DFT results

Q: What does transition-state theory on HSE06-D3(BJ)//r2SCAN+rVV10 give for the reaction O-H* + Mo(MeCp)(CO)2(NO) → O-Mo(CO)2(NO)* + MeCpH (Mo(MeCp)(CO)2(NO) = dicarbonyl(methylcyclopentadienyl)(nitrosyl)molybdenum) on amorphous SiO2 with 4.1 OH per nm² (1.45 nm² cell, gas at 10 Pa) (remark: not checked against measurements; one patch of a glass that a learned potential made; the slab has a lower form)?
A: The Ea,des of the gaseous product at 250 °C (Arrhenius) is 0.82 eV and the log10(k_des/s⁻¹) of the gaseous product at 250 °C is 9.7.

Q: What does transition-state theory on HSE06-D3(BJ)//r2SCAN+rVV10 give for the reaction [C2H3O2]* + Hf(MeCp)2Me2 → Me* + [C2H3O2]Hf(MeCp)2Me (Hf(MeCp)2Me2 = dimethylbis(methylcyclopentadienyl)hafnium) at a full inhibitor layer of acetic acid (bound by AcOH + NH2* → C2H3O2* + NH3; 4.3 per nm²) on amorphous Si3N4 surface with 4.3 NH2 nm⁻² and 4.3 NH nm⁻² (in-plane cell area 1.16 nm², pressure of the gas 10 Pa) (remark: not checked against measurements; its edge-sharing tetrahedra may be unusually reactive; one patch of a glass that a learned potential made; the slab has a lower form; with estimated vibrations)?
A: The Ea,des of the gaseous product at 250 °C (Arrhenius) is 0.90 eV and the log10(k_des/s⁻¹) of the gaseous product at 250 °C is 11.3.

Q: What does transition-state theory on r2SCAN+rVV10 give for the reaction O-H* + HfCp2Me2 → O-Hf(C5H5)2Me* + CH4 (HfCp2Me2 = bis(cyclopentadienyl)dimethylhafnium) at a full inhibitor layer of acetic acid (bound by AcOH + OH* → C2H3O2* + H2O; 6.7 per nm²), less one molecule per cell, on a-HfO2 with a surface OH coverage of 6.7 per nm² (in-plane cell area 1.19 nm², pressure of the gas 10 Pa) (remark: not checked against measurements; a surface atom is drawn up, over an unknown barrier; one patch of a glass that a learned potential made; with estimated vibrations)?
A: The Ea,des of the gaseous product at 250 °C (Arrhenius) is 0.13 eV, the log10 of the product desorption prefactor in s⁻¹ (250 °C) is 12.9 and the log10(k_des/s⁻¹) of the gaseous product at 250 °C is 11.7.

Task: estimate the transition-state theory on r2SCAN+rVV10 result for the reaction O-H* + Ta(NMe2)5 → O-Ta(NMe2)4* + HNMe2 (Ta(NMe2)5 = pentakis(dimethylamido)tantalum) on a-Al2O3 with a surface OH coverage of 7.2 per nm² (in-plane cell area 1.11 nm², pressure of the gas 10 Pa) (remark: not checked against measurements; one patch of a glass that a learned potential made; other bonds change too; the slab has a lower form).
Answer: Ea,des of the gaseous product at 250 °C (Arrhenius) 0.77 eV, log10 of the product desorption prefactor in s⁻¹ (250 °C) 18.3 and log10(k_des/s⁻¹) of the gaseous product at 250 °C 11.0